r2SCAN ΔSCF on r2SCAN+rVV10 geometries predicts that a Cl atom (in Cl3Si; bonded to Si; one of 3 alike) of reacted SiCl4 (split into Cl3Si (on C) and Cl (on C)) on bare diamond(100) with an (2×1) reconstruction of symmetric dimers (adsorption density 0.99 nm⁻²) (remark: its lab check passed, but had no case like this; other products may be lower) has a Cl 2p3/2 BE (vs. E_vac of the adsorbate-free surface, one-point calibration to experiment) of 205.26 eV.

PBEsol ΔSCF on r2SCAN+rVV10 geometries gives a Cl atom (bonded to 2 Zr of the surface) of the adsorbed product of the step TiCl3* → TiCl2* + Cl* (earlier: TiCl4 dissociates at its bond to Cl) on bare monoclinic ZrO2(-111) (coverage 0.75 per nm²) (remark: its lab check passed, but had no case like this; the product may have lower forms) a Cl 2p3/2 BE (vs. E_vac of the adsorbate-free surface, one-point calibration to experiment) of 203.24 eV.

PBEsol ΔSCF on r2SCAN+rVV10 geometries gives a Cl atom (in Cl3Zr; bonded to Zr; one of 2 alike) of the adsorbed product of the step O-H* + ZrCl4 → O-ZrCl3* + HCl on hydroxylated β-Ga2O3(010), with 5.8 terminal OH and 5.8 bridging OH per nm² (coverage 0.73 per nm²) (remark: its lab check passed, but had no case like this; the product may have lower forms) a Cl 2p3/2 BE (vs. E_vac of the adsorbate-free surface, one-point calibration to experiment) of 203.27 eV.

r2SCAN ΔSCF on r2SCAN+rVV10 geometries gives a Cl atom (bonded to Si) of intact adsorbed SiCl2 on clean NiSi(010) (Pnma setting, b the shortest axis) (adsorption density 0.89 nm⁻²) (remark: its lab check passed, but had no case like this; the thin slab distorts; the surface is metastable, as it has a lower form; at best metastable, as a reacted form is lower) a Cl 2p3/2 BE (vs. E_F, one-point calibration to experiment) of 199.17 eV.

PBEsol ΔSCF on r2SCAN+rVV10 geometries predicts that a Cl atom (in ClH2Si; bonded to Si, and to Cu of the surface) of reacted SiH2Cl2 (split into ClH2Si (on Cu and O) and Cl (on Cu)) on bare Cu₂O (111) substrate (adsorption density 0.81 nm⁻²) (remark: its lab check passed, but had no case like this; another termination may be more stable; the surface is metastable, as it has a lower form; includes a rearrangement of the slab; other products may be lower) has a Cl 2p3/2 BE (vs. E_vac of the adsorbate-free surface, one-point calibration to experiment) of 205.31 eV.

PBEsol ΔSCF on r2SCAN+rVV10 geometries predicts that a Cl atom (bonded to 3 Ta of the surface) of the adsorbed product of the step AlCl3 → AlCl2* + Cl* on clean Ta(110) (adsorption density 0.81 nm⁻²) (remark: its lab check passed, but had no case like this; the product may have lower forms) has a Cl 2p3/2 BE (vs. E_F, one-point calibration to experiment) of 199.76 eV.

r2SCAN ΔSCF on r2SCAN+rVV10 geometries gives a Cl atom (bonded to Hf, and to Al of the surface; one of 3 alike) of intact adsorbed HfCl4 on Al₂O₃(1-102) (α phase, clean surface) (adsorption density 0.82 nm⁻²) (remark: its lab check passed, but had no case like this) a Cl 2p3/2 BE (vs. E_vac of the adsorbate-free surface, one-point calibration to experiment) of 204.37 eV.

r2SCAN ΔSCF on r2SCAN+rVV10 geometries predicts that a Cl atom (in BCl2; bonded to B, and to Al of the surface) of the adsorbed product of the step BCl3 → BCl2* + Cl* on clean Al(111) (adsorption density 0.91 nm⁻²) (remark: its lab check passed, but had no case like this; the product may have lower forms) has a Cl 2p3/2 BE (vs. E_F, one-point calibration to experiment) of 199.43 eV.

PBEsol ΔSCF on r2SCAN+rVV10 geometries predicts that a Cl atom (in Cl4Mo; bonded to Mo, and to 3 Nb of the surface; one of 4 alike) of the adsorbed product of the step MoCl5 → MoCl4* + Cl* on clean Nb(110) (adsorption density 0.81 nm⁻²) (remark: its lab check passed, but had no case like this; the product may have lower forms) has a Cl 2p3/2 BE (vs. E_F, one-point calibration to experiment) of 200.03 eV.

HSE06 ΔSCF on r2SCAN+rVV10 geometries predicts that a Cl atom (in CH3Cl2Si; bonded to Si, and to Hf of the surface) of reacted SiMeCl3 (split into CH3Cl2Si (on Hf and O) and Cl (on Hf)) on hydroxylated monoclinic HfO₂ (-111) facet with 2.3 terminal OH and 2.3 μ-OH groups per nm² (adsorption density 0.76 nm⁻²) (remark: its lab check passed, but had no case like this; other products may be lower) has a Cl 2p3/2 BE (vs. E_vac of the adsorbate-free surface, one-point calibration to experiment) of 205.14 eV.

r2SCAN ΔSCF on r2SCAN+rVV10 geometries predicts that a Cl atom (in a molecule with no bond to the surface; bonded to Hf; one of 2 alike) of intact adsorbed HfCp2Cl2 on β-Si3N4(0001) with 6.0 NH2 and 6.0 NH per nm² (coverage 0.67 per nm²) (remark: its lab check passed, but had no case like this) has a Cl 2p3/2 BE (vs. E_vac of the adsorbate-free surface, one-point calibration to experiment) of 203.11 eV.

r2SCAN ΔSCF on r2SCAN+rVV10 geometries gives a Cl atom (bonded to Ti of the surface) of the adsorbed product of the step TiCl4 → TiCl3* + Cl* on bare rutile TiO2(110) (coverage 0.87 per nm²) (remark: its lab check passed, but had no case like this; the product may have lower forms) a Cl 2p3/2 BE (vs. E_vac of the adsorbate-free surface, one-point calibration to experiment) of 203.93 eV.

r2SCAN ΔSCF on r2SCAN+rVV10 geometries predicts that a Cl atom (in Cl4W; bonded to W, and to Rh of the surface; one of 3 alike) of the adsorbed product of the step WCl5 → WCl4* + Cl* on bare Rh(111) (coverage 1.01 per nm²) (remark: its lab check passed, but had no case like this; the product may have lower forms) has a Cl 2p3/2 BE (vs. E_F, one-point calibration to experiment) of 198.67 eV.

RPBE ΔSCF on r2SCAN+rVV10 geometries predicts that a Cl atom (in ClH2Si; bonded to Si, and to Pt of the surface) of the adsorbed product of the step SiH2Cl2 → SiH2Cl* + Cl* on clean Pt(111) (adsorption density 0.94 nm⁻²) (remark: its lab check passed, but had no case like this; the program warned about the relaxation's electronic state; the product may have lower forms) has a Cl 2p3/2 BE (vs. E_F, one-point calibration to experiment) of 198.69 eV.

PBEsol ΔSCF on r2SCAN+rVV10 geometries predicts that a Cl atom (bonded to W; Cl-W 2.26 Å) of intact adsorbed WOCl4 on O-covered Ir(111) (0.25 ML, fcc sites, 2×2) (adsorption density 0.98 nm⁻²) (remark: its lab check passed, but had no case like this; partly dissociated, with a bond stretched by over 18%; at best metastable, as a reacted form is lower; a bond of the surface opens) has a Cl 2p3/2 BE (vs. E_F, one-point calibration to experiment) of 198.24 eV.

PBEsol ΔSCF on r2SCAN+rVV10 geometries predicts that a Cl atom (in AlCl2; bonded to Al; one of 2 alike) of reacted AlMeCl2 (split into AlCl2 (on Co) and CH3 (on Si)) on clean CoSi₂(111) with the surface stacking sequence Si/Co/Si (adsorption density 0.91 nm⁻²) (remark: its lab check passed, but had no case like this; other products may be lower) has a Cl 2p3/2 BE (vs. E_F, one-point calibration to experiment) of 198.35 eV.

PBEsol ΔSCF on r2SCAN+rVV10 geometries gives a Cl atom (bonded to Ta, and to Al of the surface; one of 4 alike) of intact adsorbed TaCl5 on bare AlN (10-10) substrate (adsorption density 1.08 nm⁻²) (remark: its lab check passed, but had no case like this; partly dissociated, with a bond stretched by over 18%; at best metastable, as a reacted form is lower) a Cl 2p3/2 BE (vs. E_vac of the adsorbate-free surface, one-point calibration to experiment) of 204.22 eV.

PBEsol ΔSCF on r2SCAN+rVV10 geometries predicts that a Cl atom (bonded to Cl, and to O of the surface) of intact adsorbed Cl2 on hydroxylated (0001) slab of wurtzite ZnO (bridging OH: 5.6 nm⁻²) (adsorption density 0.92 nm⁻²) (remark: its lab check passed, but had no case like this; the slab has an unscreened polarization field; partly dissociated, with a bond stretched by over 18%; the slab's own field lowers the top's lines by roughly 0.2 eV against the substrate's; at best metastable, as a reacted form is lower; a bond of the surface opens; less sure, as electrons probably drifted into a level that the hole pulls down) has a Cl 2p3/2 BE (vs. E_vac of the adsorbate-free surface, one-point calibration to experiment) of 203.50 eV.

PBEsol ΔSCF on r2SCAN+rVV10 geometries predicts that a Cl atom (bonded to W) of intact adsorbed WCl5 on clean Cu(111) (adsorption density 1.14 nm⁻²) (remark: its lab check passed, but had no case like this; may be in another magnetic state; a charge-transfer final state, so the main line may lie higher) has a Cl 2p3/2 BE (vs. E_F, one-point calibration to experiment) of 197.57 eV.

r2SCAN ΔSCF on r2SCAN+rVV10 geometries predicts that a Cl atom (bonded to Zr, and to W of the surface; one of 3 alike) of intact adsorbed ZrCl4 on bare W(110) (coverage 0.88 per nm²) (remark: its lab check passed, but had no case like this; partly dissociated, with a bond stretched by over 18%) has a Cl 2p3/2 BE (vs. E_F, one-point calibration to experiment) of 198.91 eV.

PBEsol ΔSCF on r2SCAN+rVV10 geometries predicts that a Cl atom (bonded to 3 Pd of the surface) of reacted SiCl4 (split into Cl3Si (on Pd) and Cl (on Pd)) on bare Pd(111) (coverage 0.95 per nm²) (remark: its lab check passed, but had no case like this; other products may be lower) has a Cl 2p3/2 BE (vs. E_F, one-point calibration to experiment) of 198.15 eV.

PBEsol ΔSCF on r2SCAN+rVV10 geometries predicts that a Cl atom (in a molecule with no bond to the surface; bonded to 3 F) of intact adsorbed ClF3 on (2×1)-reconstructed Si(100) surface with one Si–OH and one Si–H per dimer, all Si–OH on the same side of the row (adsorption density 0.85 nm⁻²) (remark: the surface is metastable, as it has a lower form; at best metastable, as a reacted form is lower; less sure, as electrons probably drifted into a level that the hole pulls down; a charge-transfer final state, so the main line may lie higher; functionals disagree widely) has a Cl 2p3/2 BE (vs. E_vac of the adsorbate-free surface, one-point calibration to experiment) of 206.90 eV.

PBEsol ΔSCF on r2SCAN geometries gives an added Cl atom (bonded to 1 Al at 2.24 Å and 2 Hf at 2.59 to 2.63 Å; 1.9 Å into the amorphous HfO2 from the electrode's outer plane) at Cl on O's site (1.9 Å into the amorphous HfO2 from the electrode's outer plane) in a stack of a-HfO₂ between two Ti₃AlC(001) contacts (remark: atoms' shifts narrowly missed their lab check; one small model of the interface; the stack's own moments are left out; the oxide's binding energies are probably too high) a Fermi-level-referenced Cl 2p3/2 binding energy (calibrated with one measured line) of 200.37 eV.

PBEsol ΔSCF on r2SCAN+rVV10 geometries predicts that a Cl atom (bonded to P; one of 3 alike) of intact adsorbed PCl3 on clean C54 TiSi₂(001) surface (adsorption density 0.64 nm⁻²) (remark: its lab check passed, but had no case like this; the thin slab distorts; the surface is metastable, as it has a lower form; at best metastable, as a reacted form is lower) has a Cl 2p3/2 BE (vs. E_F, one-point calibration to experiment) of 199.25 eV.

HSE06 ΔSCF on r2SCAN+rVV10 geometries gives a Cl atom (bonded to 2 Al) of intact adsorbed [AlMe2Cl]2 on silanol-terminated SiO₂ (α-cristobalite, (101) face) with 4.9 single ≡Si–OH sites per nm² (adsorption density 0.61 nm⁻²) (remark: its lab check passed, but had no case like this; partly dissociated, with a bond stretched by over 18%) a Cl 2p3/2 BE (vs. E_vac of the adsorbate-free surface, one-point calibration to experiment) of 205.25 eV.

PBEsol ΔSCF on r2SCAN+rVV10 geometries gives a Cl atom (bonded to Si of the surface) of reacted SiCl4 (split into Cl3Si (on C and Si) and Cl (on Si)) on bare 4H-polytype SiC(11-20) (adsorption density 0.93 nm⁻²) (remark: its lab check passed, but had no case like this; other products may be lower) a Cl 2p3/2 BE (vs. E_vac of the adsorbate-free surface, one-point calibration to experiment) of 204.24 eV.